DFT results

When a neutral N vacancy in TaHfN2 (P-6m2, No. 187) (36-atom supercell, referenced to the pure elements) is calculated with GGA-PBE, the E_form is 2.89 eV.

We ran r²SCAN on a neutral Al vacancy (site 1 of 8) in Al8MoTi3 (Imm2, No. 44) (24-atom supercell, referenced to the pure elements) and found that its E_form is 1.94 eV.